DFT results

r2SCAN+SOC run on TiRh₈(110) surface (I4/mmm, #139), d_slab = 22.8 Å finished: density of states within about 0.2 eV of the Fermi level = 1.243 states/eV per atom
PET-OMAD-S (machine-learned potential) run on Zr₄CN₂ (Imma, #74) finished: energy of mixing from Zr4N3 and Zr4C3 in the Cmmm structure = -7.661 meV/atom